Task: estimate the LDA result for a bilayer of boron phosphide on MoSSe (Se-Mo-S from the bottom) midway between AbA Bc and AbA Ca stacking (bottom-up stacking notation, uppercase anions, strained into a commensurate 1×1 cell) (remark: not checked against measurements).
Answer: stacking energy relative to AbA Bc 28.98 meV per unit cell, vdW gap d_vdW (atomic plane to atomic plane) 3.355 angstrom and potential step ΔV (upper minus lower vacuum) -479.7 mV